Computed values

## Cd$_5$S$_4$Se (Cm, monoclinic), Mn at the Cd position (Mn$_{\mathrm{Cd}}$) (site 3 of 5), substituted fraction x = 1/15
GGA-PBEsol results
substitution energy: 0.4 eV

## CdS (cadmium sulphide) (Imm2, orthorhombic), In at the Cd position (In$_{\mathrm{Cd}}$), 1-in-16 doping, with -1% equibiaxial strain parallel to (110)
GGA-PBEsol results
substitution energy: 0.8 eV

## cubic perovskite strontium metasilicate, Ga at the Si position (Ga$_{\mathrm{Si}}$), substituted fraction x = 1/8
PET-OMat-S (machine-learned potential) results
substitution energy: 2.1 eV

## HgCd$_5$S$_3$Te$_3$ (P3m1, trigonal), I at the Te position (I$_{\mathrm{Te}}$) (site 2 of 3), substituted fraction x = 1/9
PET-OMat-S (machine-learned potential) results
substitution energy: -0.1 eV

## defect chalcopyrite zinc thiogallate, Cd at the Zn position (Cd$_{\mathrm{Zn}}$), substituted fraction x = 1/5
PBEsol+D3 results
remark: doubtful: it includes the strain energy of another functional's geometry
substitution energy: 0.4 eV

## SiGe (P21/m), S substituting for Ge (next to 3 Ge and 1 Si), under -1.2% of biaxial strain in the (001) plane ({110} on the underlying cubic axes), 1 in 16
GGA-PBE results
substitution energy: 1.1 eV

## MgCaF$_4$ (I4$_1$md, tetragonal), Cu at the Ca position (Cu$_{\mathrm{Ca}}$), substituted fraction x = 1/4
r²SCAN results
substitution energy: 7.1 eV

## ScInN$_2$ (P4/mmm, tetragonal), Pb at the Sc position (Pb$_{\mathrm{Sc}}$), substituted fraction x = 1/8
GGA-PBEsol results
substitution energy: 6.5 eV

## ScTaO$_4$ (scandium tantalate) (Cmmm, orthorhombic), Hf at the Ta position (Hf$_{\mathrm{Ta}}$), in-plane biaxial strain of -3%, (100)-oriented ({110} in the tetragonal setting), 1 of 4 sites doped
GGA-PBE results
remark: doubtful: it includes the strain energy of another functional's geometry
substitution energy: 0.8 eV

## BiPbAg$_2$Li$_4$ (R3m, rhombohedral), In at the Li position (In$_{\mathrm{Li}}$) (next to 4 Ag and 4 Li), substituted fraction x = 1/16
PET-OMAD-S (machine-learned potential) results
substitution energy: 0.9 eV

## Se (selenium) (P3$_1$21, trigonal), substitutional S dopant (S$_{\mathrm{Se}}$), substituted fraction x = 1/27
PBE+D3 results
remark: doubtful: it includes the strain energy of another functional's geometry
substitution energy: 0.1 eV

## GaInSe$_2$ (P$\bar{3}$m1, trigonal), Ge at the Ga position (Ge$_{\mathrm{Ga}}$), 1-in-8 doping, with -1.2% equibiaxial strain parallel to (0001)
PBE+D3(BJ) results
remark: doubtful
substitution energy: 1.4 eV

## Hf2TiCN2 (I4mm), W substituting for Ti, 1 in 5
PET-OMAD-S (machine-learned potential) results
substitution energy: 3.3 eV

## GaP (gallium(III) phosphide), Te at the P position (Te$_{\mathrm{P}}$), substituted fraction x = 1/27
r2SCAN+rVV10 results
substitution energy: 1.8 eV

## FeSi-type ruthenium monosilicide (P2$_1$3, cubic), Ga at the Si position (Ga$_{\mathrm{Si}}$), substituted fraction x = 1/16
WC results
remark: doubtful: it includes the strain energy of another functional's geometry
substitution energy: 0.8 eV

## CsO₆RbSb₂ (Fm3̄m), Tl on the Rb site, 1 in 4
GGA-PBEsol results
substitution energy: 1.6 eV

## ST12 germanium, substitutional P dopant (P$_{\mathrm{Ge}}$) (site 1 of 2), substituted fraction x = 1/24
PET-OMAD-S (machine-learned potential) results
substitution energy: 0.1 eV

## W2MoSi6 (C222), Re substituting for Mo, 1 in 4
MACE-MPA-0 (machine-learned potential) results
substitution energy: 0.8 eV

## Na$_2$KAsO$_4$ (I$\bar{4}$2m, tetragonal), Si at the As position (Si$_{\mathrm{As}}$), substituted fraction x = 1/4
GGA-PBEsol results
substitution energy: -1.8 eV

## Ti$_3$ZrO$_8$ (C222, orthorhombic), In at the Ti position (In$_{\mathrm{Ti}}$) (site 1 of 2), substituted fraction x = 1/9
GGA-PBE results
remark: doubtful: it includes the strain energy of another functional's geometry
substitution energy: 6.9 eV

## AlZr$_2$N MAX phase, O at the N position (O$_{\mathrm{N}}$), substituted fraction x = 1/8
SevenNet-l3i5 (machine-learned potential) results
substitution energy: -1.3 eV

## TiMoTe4 (P-6m2), Bi substituting for Te (next to 3 Mo), 1 in 16
PET-MAD-S 1.6 (machine-learned potential) results
remark: doubtful: it includes the strain energy of another functional's geometry
substitution energy: 1.1 eV

## Si$_2$N$_2$O (disilicon dinitride oxide) (Cmc2$_1$, orthorhombic), S at the N position (S$_{\mathrm{N}}$), substituted fraction x = 1/12
MACE-MPA-0 (machine-learned potential) results
substitution energy: 3.4 eV

## CaMg2S3O12 (P63/m), Li substituting for Mg, 1 in 4
MACE-MPA-0 (machine-learned potential) results
substitution energy: 2.4 eV

## MoSSe (P$\bar{6}$m2, hexagonal), Nb at the Mo position (Nb$_{\mathrm{Mo}}$) (next to 6 S), substituted fraction x = 1/8
r2SCAN+rVV10 results
remark: doubtful: it includes the strain energy of another functional's geometry
substitution energy: -0.8 eV

## Cd$_8$S$_5$Se$_3$ (P3m1, trigonal), Cl at the S position (Cl$_{\mathrm{S}}$) (site 3 of 5), substituted fraction x = 1/15
r2SCAN+D4 results
remark: doubtful: it includes the strain energy of another functional's geometry
substitution energy: 0.6 eV

## Al$_2$SrSi$_2$ (P$\bar{3}$m1, trigonal), Zn at the Al position (Zn$_{\mathrm{Al}}$), substituted fraction x = 1/12
LDA results
remark: doubtful: it includes the strain energy of another functional's geometry
substitution energy: 0.5 eV

## Ge$_9$Si (Cm, monoclinic), Sb at the Ge position (Sb$_{\mathrm{Ge}}$) (site 3 of 9), substituted fraction x = 1/27
revPBE results
remark: doubtful: it includes the strain energy of another functional's geometry
substitution energy: 0.8 eV

## AlSb (aluminum antimonide), Ge at the Sb position (Ge$_{\mathrm{Sb}}$), substituted fraction x = 1/16
LAK results
remark: doubtful: it includes the strain energy of another functional's geometry
substitution energy: 1.1 eV

## SnCSi$_6$ (R3m, rhombohedral), Bi at the Sn position (Bi$_{\mathrm{Sn}}$), substituted fraction x = 1/4
optB86b-vdW results
remark: doubtful: it includes the strain energy of another functional's geometry
substitution energy: 0.9 eV

## In$_2$ScYN$_4$ (Pmmm, orthorhombic), Mg at the Y position (Mg$_{\mathrm{Y}}$), substituted fraction x = 1/4
LDA results
remark: doubtful: it includes the strain energy of another functional's geometry
substitution energy: 2.9 eV

## Ti2CTe2 (I4/mmm), Sb substituting for Te, 1 in 10
rVV10 results
substitution energy: 0.8 eV